DFT results

1. tetragonal WSi2 (I4/mmm, No. 139), C at a vacancy trap on the Si sublattice, C next to 1 Si and 4 W: DFT (r2SCAN) shortest carbon-silicon distance 2.09 Å, shortest carbon-tungsten distance 2.33 Å, C offset from the closest perfect-lattice Si position (a vacancy) 0.56 Å